First-principles data

1. Ta2O5 in Cm, #8: DFT (PBE) electron band mass 2.28 m_e